Simulation summary

initially clean Cu2O(111) with 0.8 nm⁻² of O replaced, each by 2 Cl (surface unit cell of 1.24 nm²) was studied in r²SCAN+rVV10 (remark: a rebuilt layer, which a real surface needn't reach; its electronic state is in doubt), where its modification-induced vacuum level shift, measured against the potential deep inside the slab equals 0.27 eV.

Within rev-vdW-DF2//r²SCAN+rVV10, Ge(100)-(2×1), with one H on each dimer atom, after adsorbing 6.3 O per nm² (1.28 nm² cell) (remark: a rebuilt layer, which a real surface needn't reach; r2SCAN+rVV10 missed its lab check on level shifts) is found to have a modification-induced vacuum level shift, measured against the potential deep inside the slab of 0.67 eV.

initially bare tetragonal SrTiO3(001), TiO2-ended, after replacing 0.8 O per nm² by 2 Cl each (1.21 nm² cell) was studied in RPBE//r²SCAN+rVV10, where its modification-induced vacuum level shift, measured against the potential deep inside the slab equals 0.81 eV.

a structurally rearranged, initially clean (001) face of monoclinic ZrO2 that has adsorbed 16.8 HF molecules per square nanometer (surface unit cell of 1.07 nm²) was studied in RPBE//r²SCAN+rVV10 (remark: a rebuilt layer, which a real surface needn't reach), where its modification-induced vacuum level shift, measured against the potential deep inside the slab equals -0.10 eV.

Within RPBE//r²SCAN+rVV10, initially bare rutile TiO2(110), after adsorbing 7.8 HBr per nm² (1.15 nm² cell) (remark: a rebuilt layer, which a real surface needn't reach; sensitive to the slab's thickness) is found to have a modification-induced vacuum level shift, measured against the potential deep inside the slab of 1.38 eV.

the (0001) surface of hexagonal La2O3, initially bare, after adsorbing 1.7 HBr per square nanometre (surface unit cell of 1.20 nm²) was studied in rev-vdW-DF2//r²SCAN+rVV10, where its modification-induced vacuum level shift, measured against the potential deep inside the slab equals 0.52 eV.

Within r²SCAN+rVV10, β-Si3N4(10-10) with 4.5 NH2 and 4.5 NH per nm², after replacing 3.0 NH2 per nm² by Cl (1.32 nm² cell) is found to have a modification-induced vacuum level shift, measured against the potential deep inside the slab of 1.08 eV.

Within rev-vdW-DF2//r²SCAN+rVV10, diamond(111), with one H on each top C atom, after replacing 4.6 H per nm² by Cl (surface unit cell of 0.88 nm²) (remark: r2SCAN+rVV10 missed its lab check on level shifts) is found to have a modification-induced vacuum level shift, measured against the potential deep inside the slab of 1.41 eV.

initially clean InP(110) after adsorption of 12.2 I atoms per nm² (surface unit cell of 1.47 nm²) was studied in r²SCAN+rVV10 (remark: a lower structure may exist; a rebuilt layer, which a real surface needn't reach; this method missed its lab check on level shifts), where its modification-induced vacuum level shift, measured against the potential deep inside the slab equals 0.88 eV.